{"compound": "AlMe2(OiPr) adsorbed on fluorinated bixbyite In2O3(111), with 3.4 bridging F per nm²", "system": "molecular adsorption, coverage 0.56 nm⁻²", "method": "r²SCAN+rVV10", "remark": "at best metastable, as a reacted form is lower in r2SCAN+rVV10", "deformation energy of the substrate [eV]": 0.36, "deformation energy of the adsorbate [eV]": 0.84, "adsorbate-surface interaction energy relative to the deformed fragments [eV]": -4.15, "non-local van der Waals contribution to the adsorption energy [eV]": -0.61}
{"compound": "pyridine adsorbed on bare rutile GeO2(110)", "system": "coverage 0.93 per nm², intact", "method": "r²SCAN+rVV10", "deformation energy of the substrate [eV]": 0.66, "deformation energy of the adsorbate [eV]": 0.04, "adsorbate-surface interaction energy relative to the deformed fragments [eV]": -2.68, "non-local van der Waals contribution to the adsorption energy [eV]": -0.40}
{"compound": "RuCp2 adsorbed on α-cristobalite SiO2(101) with 4.9 OCH3 per nm²", "system": "molecular adsorption, coverage 0.61 nm⁻²", "method": "r²SCAN+rVV10", "remark": "distant slab atoms move, so it may depend on the cell's size", "deformation energy of the substrate [eV]": 0.06, "deformation energy of the adsorbate [eV]": 0.00, "adsorbate-surface interaction energy relative to the deformed fragments [eV]": -0.61, "non-local van der Waals contribution to the adsorption energy [eV]": -0.42}
{"compound": "Pt(MeCp)Me3 adsorbed on GaN(0001), with OH on three in four of the top Ga atoms and H2O on the rest", "system": "coverage 0.95 per nm², intact", "method": "r²SCAN+rVV10", "remark": "the slab has an unscreened polarization field; the surface is metastable, as it has a lower form", "deformation energy of the substrate [eV]": 0.04, "deformation energy of the adsorbate [eV]": 0.01, "adsorbate-surface interaction energy relative to the deformed fragments [eV]": -0.69, "non-local van der Waals contribution to the adsorption energy [eV]": -0.45}
{"compound": "pentakis(dimethylamino)tantalum(V) adsorbed on clean palladium(111)", "system": "molecular adsorption, coverage 0.95 nm⁻²", "method": "r²SCAN+rVV10", "remark": "partly dissociated, with a bond stretched by over 18%", "deformation energy of the substrate [eV]": 0.34, "deformation energy of the adsorbate [eV]": 3.38, "adsorbate-surface interaction energy relative to the deformed fragments [eV]": -5.63, "non-local van der Waals contribution to the adsorption energy [eV]": -1.56}
{"compound": "HNMe2 adsorbed on bare α-Al2O3(1-102)", "system": "molecular adsorption, coverage 0.82 nm⁻²", "method": "r²SCAN+rVV10", "deformation energy of the substrate [eV]": 0.36, "deformation energy of the adsorbate [eV]": 0.05, "adsorbate-surface interaction energy relative to the deformed fragments [eV]": -2.43, "non-local van der Waals contribution to the adsorption energy [eV]": -0.31}